{"formula": "Ba2Au2SnAs", "sg": "P-6m2", "xc": "r2SCAN+SOC", "remark": "doubtful", "density of states within about 0.4 eV of the Fermi level [states/eV per atom]": 0.431}
{"formula": "Ta4IrCo", "sg": "P4/mcc", "xc": "r2SCAN", "density of states within about 0.4 eV of the Fermi level [states/eV per atom]": 0.823}
{"formula": "Ta2W3S9Se", "sg": "R3m", "case": "neutral W vacancy (site 1 of 3), supercell size: 45 atoms", "xc": "optB88-vdW", "density of states within about 0.4 eV of the Fermi level [states/eV per atom]": 0.386}
{"formula": "BaMgCu", "sg": "P4/nmm", "case": "neutral Mg vacancy, supercell size: 24 atoms", "xc": "HLE17", "density of states within about 0.4 eV of the Fermi level [states/eV per atom]": 0.776}
{"formula": "Y5ZrN6", "sg": "C2/m", "case": "B substituting for N (site 1 of 2), 1 in 18", "xc": "HSE06", "density of states within about 0.4 eV of the Fermi level [states/eV per atom]": 0.087}
{"formula": "Ca2Co4Ge3P", "sg": "P4mm", "case": "Ni substituting for Co (next to 2 Ge and 2 P), 25% Ni", "xc": "PBEsol", "density of states within about 0.4 eV of the Fermi level [states/eV per atom]": 0.601, "spin polarisation near the Fermi level [%]": -4.82, "net spin moment of the cell [μB]": 0.955, "largest spin moment on one atom [μB]": 0.657}
{"formula": "GeSi4C4Sn", "sg": "Cm", "case": "neutral C on the Si site (4-fold site), supercell size: 30 atoms", "xc": "HSE06", "remark": "doubtful: the cells may differ in a second way, such as a distortion that only some of them made, so their differences needn't come from the stated change", "density of states within about 0.4 eV of the Fermi level [states/eV per atom]": 0.072}
{"formula": "HfZrAl4", "sg": "F-43m", "case": "neutral Zr vacancy, supercell size: 24 atoms", "xc": "HSE06", "density of states within about 0.4 eV of the Fermi level [states/eV per atom]": 0.319}
{"formula": "W4Ag", "sg": "I4/m", "case": "Mg replacing Ag, substitution level 1/5", "xc": "rMS-RPBEl", "density of states within about 0.4 eV of the Fermi level [states/eV per atom]": 0.763}
{"formula": "CaInGe", "sg": "P63/mmc", "case": "Ta replacing Ca (next to 6 Ge), x_Ta = 6.25%", "xc": "r2SCAN", "density of states within about 0.4 eV of the Fermi level [states/eV per atom]": 0.277}
{"formula": "Nb14MoIn", "sg": "P4/mmm", "case": "neutral Nb vacancy (site 1 of 5), supercell size: 32 atoms", "xc": "HSE06", "density of states within about 0.4 eV of the Fermi level [states/eV per atom]": 0.907}
{"formula": "HfZrTi2Cu4Si8", "sg": "I4mm", "xc": "PBEsol", "density of states within about 0.4 eV of the Fermi level [states/eV per atom]": 0.399, "energy of mixing from ZrTiCu2Si4 and HfTiCu2Si4 in the P4mm structure [meV/atom]": 0.073}
{"formula": "SrAgSi", "sg": "I-4m2", "xc": "TM", "density of states within about 0.4 eV of the Fermi level [states/eV per atom]": 0.551}
{"formula": "Ta3Nb4N7", "sg": "I4/mmm", "case": "B replacing N (site 4 of 4), x_B = 7.14%", "xc": "HSE06", "density of states within about 0.4 eV of the Fermi level [states/eV per atom]": 0.319}
{"formula": "Hf2Cu2GeSiBi2", "sg": "P-4m2", "xc": "r2SCAN", "density of states within about 0.4 eV of the Fermi level [states/eV per atom]": 0.265}
{"formula": "MgGdIn", "sg": "P-62m", "case": "neutral Ar interstitial, supercell size: 27 atoms", "xc": "r2SCAN", "remark": "doubtful: the average over energy may be far from the value at the Fermi level itself, and can even change the other way", "density of states within about 0.4 eV of the Fermi level [states/eV per atom]": 0.404, "spin polarisation near the Fermi level [%]": 22.70}